DFT results

Sc6AlTe2 (space group P-62m) by r2SCAN => electrons per atom (filled shells, Sc 3d) 2.0, band centre from the Fermi level (filled shells, Sc 3d) -1.26 eV, electrons per atom (filled shells, Al 3p) 2.8, band centre from the Fermi level (filled shells, Al 3p) -1.78 eV, electrons per atom (filled shells, Te 5s) 1.7, band centre from the Fermi level (filled shells, Te 5s) -12.83 eV
PbTiSiO5 (space group C2/c) by r2SCAN => mean Bader basin volume (Pb) 19.9 Å³, mean Bader basin volume (Ti) 6.9 Å³, mean Bader basin volume (Si) 2.9 Å³, mean Bader basin volume (O) 13.9 Å³
Sr3Ca2LaTe6 (space group C2/m) by r2SCAN+rVV10 => resistivity times mean free path along worst axis 71.5 ×10⁻¹⁶ Ω m²
GaAl2Sb3 (space group Cc) by GW (G₀W₀@r2SCAN) => calculated least direct gap 1.75 eV, quasiparticle weight at valence top 0.78, quasiparticle weight at conduction bottom 0.78, calculated band gap with spin-orbit coupling 1.55 eV, calculated least direct gap with spin-orbit coupling 1.55 eV
Sc3Au2Al4 (space group C2/m) by r2SCAN => absorption of a small sphere in water (400 to 700 nm) 18 μm²/μm³, absorption of a small sphere in water (700 to 1350 nm) 5.7 μm²/μm³
Rh2Al5 (space group P63/mmc) by r2SCAN => interband ε2 (3 eV) 18, interband ε2 (5 eV) 10
Au2ZnSn (space group P21/m) by r2SCAN => states at Fermi level with spin-orbit coupling 0.33 per eV per atom
Fr2CaBr4 (space group I4/mmm) by r2SCAN+rVV10 => volume 41.3 Å³ per atom
MoMnCo21B6 (space group F-43m) by r2SCAN => electrons per atom (filled shells, B 2p) 2.9, band centre from the Fermi level (filled shells, B 2p) -4.72 eV
Zr3Fe2Si3 (space group Cmcm) by r2SCAN => log moment slope with log volume 1.70, hydrostatic bulk modulus 146 GPa
Hf2Ge (space group P-62m) by r2SCAN => mean Bader charge (Hf) 0.97 e, mean Bader charge (Ge) -1.94 e
cubic double perovskite Sr2MgTeO6 (space group Fm-3m) by r2SCAN => shear modulus 93.2 GPa, Young's modulus 228 GPa, Poisson ratio 0.22, density 5.65 g/cm³, hydrostatic bulk modulus 136 GPa, universal anisotropy index 0.04
BaAu2SnSe4 (space group I222) by r2SCAN+rVV10 => distance to the next valence band 1.21 eV
La3NbO4Se2F2 (space group Pnma) by r2SCAN => electron density of states mass 5.0 m_e, effective density of conduction states at 300 K 2.8e+20 per cm³, distance to the next conduction band 0.00 eV, hole mass 1.3 m_e, hole density of states mass 2.8 m_e, effective density of valence states at 300 K 1.2e+20 per cm³
ZrTi2TaN4 (space group P2/m) by r2SCAN => unscreened plasma energy of free electrons 7.92 eV, least unscreened plasma energy over polarisations 7.82 eV, lowest plasmon 15.62 eV, plasmonic quality −ε1/ε2 at 633 nm 4.4, sunlight absorbed by an opaque piece 16 %, daylight through a 10 nm film 57 %
Hf3RuN (space group Cmcm) by r2SCAN => permittivity at 633 nm (ε1) 3.3, permittivity at 633 nm (ε2) 19
NpAsSe (space group P21/m) by r2SCAN => largest spin moment within a sphere 3.68 μB
AuSnS2 (space group R-3m) by r2SCAN+rVV10 => daylight through a 10 nm film 53 %, width of hyperbolic range 0.24 eV, mean interband ε2 from 800 to 2500 nm 0.00
TaVB (space group Pnma) by r2SCAN => absorption of a small sphere in water (400 to 700 nm) 12 μm²/μm³, absorption of a small sphere in water (700 to 1350 nm) 4.7 μm²/μm³
Rb2Sc2In2O7 (space group P-31m) by r2SCAN => energy above hull 30 meV/atom, cohesive energy 5.16 eV/atom, density 5.09 g/cm³
C9H18S2Te (space group P21) by r2SCAN+rVV10 => mean electron effective mass 2.70 electron masses
Y6RhIn2 (space group P-62m) by r2SCAN => states at the Fermi level per eV per atom of its element (Y 4d) 0.85, states at the Fermi level per eV per atom of its element (Rh 4d) 0.30, states at the Fermi level per eV per atom of its element (In 5s) 0.032, states at the Fermi level per eV per atom of its element (In 5p) 0.55
PdPt2Au (space group R-3m) by r2SCAN => mean interband ε2 from 800 to 2500 nm 50
Cs2KZnF6 (space group Fm-3m) by r2SCAN => permittivity at 633 nm (ε1) 2.7, permittivity at 633 nm (ε2) 0.01
TaV2InC2 (space group P63/mmc) by r2SCAN => states at the Fermi level per eV per atom of its element (Ta 5d) 0.21, states at the Fermi level per eV per atom of its element (V 3d) 1.16, states at the Fermi level per eV per atom of its element (In 5s) 0.006, states at the Fermi level per eV per atom of its element (In 5p) 0.079, states at the Fermi level per eV per atom of its element (C 2p) 0.077
Zr2Ni (space group Pnma) by r2SCAN => states at the Fermi level 0.73 per eV per atom
Co2PdSe4 (space group C2/m) by r2SCAN => states at the Fermi level 0.51 per eV per atom
Cs4TcSiS6 (space group P1) by r2SCAN+rVV10 => energy above hull 61 meV/atom, cohesive energy 3.94 eV/atom, density 3.57 g/cm³
Fe6RhPt (space group P4/mmm) by r2SCAN => unscreened plasma energy of free electrons 5.48 eV, least unscreened plasma energy over polarisations 5.32 eV, plasmonic quality −ε1/ε2 at 633 nm 0.23, sunlight absorbed by an opaque piece 36 %, daylight through a 10 nm film 24 %, width of hyperbolic range 0.00 eV
Sc2Mg (space group P-3m1) by r2SCAN => wavelength (dip in reflectance) 560 nm, reflectance (dip in reflectance) 53 %
Pb4TiO6 (space group Cc) by HSE06 => calculated least direct gap 3.37 eV, calculated band gap with spin-orbit coupling 3.06 eV, calculated least direct gap with spin-orbit coupling 3.12 eV
Hf3Pd2Al7 (space group R-3m) by r2SCAN => field gradient Vzz (Pd) 1.92 ×10²¹ V/m², field gradient's asymmetry (Pd) 0.00, quadrupole coupling size (Pd) 30.6 MHz, highest NQR line (Pd) 9.18 MHz